DFT results

reaction Ru(C2H5)Cp(CO)2* → Ru(C2H5)(CO)2* + (Cp)* on Ru(0001) precovered with 3.1 C2H5 per nm², lateral cell area: 1.59 nm² | RPBE//rev-vdW-DF2 (remark: the barrier may be too high, as the path starts above the reactants' lowest state; the path may rise further; only an estimate, as no saddle converged; the reactant is unbound in this method, so this means little) | activation energy from the adsorbed reactant: 0.97 eV